Simulation summary

formula; space group; system; theory; result
CdZnTe2; #122; carriers: holes; a model fitted to full electron-phonon transport (PBEsol, on bands fitted to HSE06's, with spin-orbit coupling); peak directionally averaged thermoelectric power factor for holes, predicted by a model fit to full matrix elements 16 μW/(cm K²)
Ba2HgI6; P21/c; -; r²SCAN+rVV10; "rigidity modulus 8 GPa; Young modulus 22 GPa"
Zr2TiC3; P-3m1; (10-12) surface; RPBE; nitrogen adsorption energy calculated with the RPBE functional -0.40 eV
Sc2AlSi2; P4/mbm; -; r²SCAN+rVV10; atomic volume 17.2 Å^3/atom
elpasolite Rb2NaFeF6(111) surface; -; -; r²SCAN+U; E_surf 0.51 J/m^2
Bi24NbAs7S48; #1; -; HSE; calculated Eg (direct) 1.48 eV
Cu2ZnGeTeSe3; #1; -; r²SCAN+rVV10; calculated E_gap 0.28 eV
Ti3Pd12Cd; #123; -; r²SCAN; "ρ 10.57 g/cm3; formation energy with respect to competing phases -5 meV/atom; atomisation energy per atom 4.61 eV atom⁻¹; N(EF) 0.36 per eV per atom"